{"compound": "2H-tungsten disulfide", "system": "Sc dopant on a W site (ScW)", "method": "DD-RSH-CAM", "remark": "less sure for a partly filled d or f shell; this method missed its lab check", "transition level above valence band (-1/-2) [eV]": 0.99, "transition level below conduction band (-1/-2) [eV]": 0.63}
{"compound": "amorphous HfO2 with 6.7 OH per nm²", "system": "reaction [C5H13O2Si]* + Hf(MeCp)2Me(OMe) → Me* + [C5H13O2Si]Hf(MeCp)2(OMe)* (Hf(MeCp)2Me(OMe) = methoxo(methyl)bis(methylcyclopentadienyl)hafnium) at a full inhibitor layer of trimethoxy(propyl)silane (bound by Si(nPr)(OMe)3 + H* → SiC5H13O2* + CH4O; 2.5 per nm²), 1.19 nm² cell", "method": "ωB97M-V//r2SCAN+rVV10", "remark": "not checked against measurements; from a constrained structure, not a true saddle; one patch of a glass that a learned potential made", "transition-state energy (relative to the separated reactants) [eV]": 2.15, "activation barrier (from the adsorbed state) [eV]": 3.13}